First-principles data

Task: estimate the LDA result for ZnPbO2 (P4mm) (remark: doubtful: it includes the strain energy of another functional's geometry).
Answer: enthalpy of formation -1.2 eV/atom

Q: What does GGA-PBE give for MgCuO2 (Pm)?
A: The enthalpy of formation is -1.5 eV/atom.

Q: What does LDA give for CrWB2 (Amm2)?
A: The enthalpy of formation is -0.5 eV/atom.

Task: estimate the GGA-PBEsol result for CsRbSn2I6 (P4/mmm).
Answer: enthalpy of formation -1.1 eV/atom

Experiment gives SrTiO3 (Pm-3m) a formation enthalpy of -398.9 kcal/mol.
Task: estimate the GGA-PBE result for SrTiO3 (Amm2).
Answer: enthalpy of formation -3.2 eV/atom

Q: What does rev-vdW-DF2 give for VCl2I2 (Cmmm)?
A: The enthalpy of formation is -1.0 eV/atom.

Q: What does GGA-PBE give for MoIr (P-3m1)?
A: The enthalpy of formation is 0.1 eV/atom.

Q: What does GGA-PBE give for Mg5Ge3H (I4/mcm)?
A: The enthalpy of formation is -0.2 eV/atom.

Q: What does SevenNet-l3i5 (machine-learned potential) give for ordered Ge0.25Si0.75O2 (P3m1)?
A: The enthalpy of formation is -2.5 eV/atom.

Task: estimate the MACE-MPA-0 (machine-learned potential) result for AgNa7O4 (R-3m).
Answer: enthalpy of formation -1.0 eV/atom

Task: estimate the PET-OMat-S (machine-learned potential) result for Fe3Sn (Fm-3m).
Answer: enthalpy of formation 0.1 eV/atom

Task: estimate the PBE+D3(BJ) result for Ti2SeTe3 (P-3m1).
Answer: enthalpy of formation -0.7 eV/atom

Task: estimate the GGA-PBEsol result for Na3AgH4O4 (Cm).
Answer: enthalpy of formation -1.1 eV/atom

Q: What does SCAN give for Ti4MoC5 (R-3m) (remark: doubtful: it includes the strain energy of another functional's geometry)?
A: The enthalpy of formation is -0.8 eV/atom.

Task: estimate the r²SCAN result for BaPbRu2O6 (Imm2) (remark: doubtful: it includes the strain energy of another functional's geometry).
Answer: enthalpy of formation -1.6 eV/atom

Q: What does PET-OMAD-S (machine-learned potential) give for SbGaSeTe2 (R3m) (remark: doubtful: it includes the strain energy of another functional's geometry)?
A: The enthalpy of formation is -0.2 eV/atom.

Q: What does AM05 give for Bi2TiAlO6 (Amm2)?
A: The enthalpy of formation is -2.1 eV/atom.

Q: What does GGA-PBEsol give for Hg3Zn3SeTe5 (P3m1)?
A: The enthalpy of formation is -0.3 eV/atom.

Q: What does GGA-PBEsol give for TiSiN2O (Cc)?
A: The enthalpy of formation is -1.8 eV/atom.

Task: estimate the MACE-MPA-0 (machine-learned potential) result for CdSiN2 (P-6m2).
Answer: enthalpy of formation 0.6 eV/atom

In experiments on HfSiO4 (hafnon (zircon structure), I41/amd), the formation enthalpy is -2050.6 kJ/mol (298 K, drop solution calorimetry).
Q: What does r²SCAN give for HfSiO4 (C2) (remark: doubtful: it includes the strain energy of another functional's geometry)?
A: The enthalpy of formation is -3.3 eV/atom.

Q: What does rSCAN give for CdPb2Te3 (P-3m1) (remark: doubtful: it includes the strain energy of another functional's geometry)?
A: The enthalpy of formation is -0.5 eV/atom.

Task: estimate the MACE-MPA-0 (machine-learned potential) result for Tl4PtNiH4 (P4/mmm).
Answer: enthalpy of formation 0.1 eV/atom

Task: estimate the GGA-PBEsol result for Fe4Co3Ni (P4/mmm).
Answer: enthalpy of formation 0.0 eV/atom

Task: estimate the PET-OMat-S+D3(BJ) (machine-learned potential) result for CdMnS2 (Cm).
Answer: enthalpy of formation -0.7 eV/atom

Q: What does PBE+D3(BJ) give for TiSSe (P21/m)?
A: The enthalpy of formation is -1.3 eV/atom.

Measurements on Li2CrO4 (R-3) find a formation enthalpy of -331.9 kcal/mol (298 K).
Task: estimate the GGA-PBE result for Li2CrO4 (Cmcm) (remark: doubtful: it includes the strain energy of another functional's geometry).
Answer: enthalpy of formation -2.0 eV/atom

Task: estimate the TPSS result for Ta2MoWSi8 (C222) (remark: doubtful: it includes the strain energy of another functional's geometry).
Answer: enthalpy of formation -0.4 eV/atom

Q: What does WC give for ordered Sn0.75Ge0.25Se (I4/mmm) (remark: doubtful: it includes the strain energy of another functional's geometry)?
A: The enthalpy of formation is -0.4 eV/atom.

Task: estimate the GGA-PBE result for Nb2CrSi6 (C222).
Answer: enthalpy of formation -0.4 eV/atom

Task: estimate the GGA-PBEsol result for NaLiTe (Pnma).
Answer: enthalpy of formation -1.0 eV/atom

Q: What does r²SCAN give for V6PtPd (P4/mmm) (remark: doubtful: it includes the strain energy of another functional's geometry)?
A: The enthalpy of formation is -0.2 eV/atom.